Calculated properties

formula, space group, system, method, remark, result
hexagonal GaN, -, "Mo at an interstitial site (Mo_i), net spin 3 μB at charge +3 and 2 μB at charge +2", DFT-HSE06, "from an extrapolated curve; such barriers missed their lab check, and real ones can be far lower", classical electron capture barrier at charge +3 from the configuration coordinate diagram 0.42 eV
Co, P63/mmc, "Zn on Co's site at the basal ⟨a⟩ edge dislocation, Burgers vector 1/3⟨11-20⟩, line along ⟨1-100⟩, glide plane (0001), one defect per 8.7 Å of line", r2SCAN on RPBE geometries, this method missed its lab check in other metals; this method wrongly puts fcc cobalt below hcp, "Eb to the dislocation, positive if attractive 0.05 eV"
"bare WC(0001), ending in W", -, "reaction SiMe3(NMe2) → SiMe3* + NMe2* (SiMe3(NMe2) = (dimethylamino)trimethylsilane), 0.88 nm² cell", r2SCAN+rVV10, this method missed its lab check on barriers; a higher saddle may lie on the way; an unconfirmed saddle, ΔE‡ relative to the separated reactants -0.72 eV
clean Cu(111) vs. amorphous SiO2 with 4.1 OH/nm², -, "initial uptake of (cyclopentadienyl)tris(dimethylamido)hafnium after the inhibitor butyl(dimethylamino)dimethylsilane (100 Pa; a layer with a one-molecule gap in each cell wherever it stays), precursor at 10 Pa", transition-state theory on optB88-vdW//r2SCAN+rVV10 (no better than guessing on published processes), "r2SCAN+rVV10 missed its lab check on sticking probabilities; first steps on ideal surfaces, not a film's selectivity; one patch of a glass that a learned potential made; the slab has a lower form; this approach missed its lab check on selectivity; uptake on Cu(111) is rough; uptake on SiO2 may be too high", log10 of the relative uptake rate on Cu(111) versus SiO2 at 150 °C -0.1; log10 of the relative uptake rate on Cu(111) versus SiO2 at 250 °C -0.8; log10 of the relative uptake rate on Cu(111) versus SiO2 at 350 °C -1.6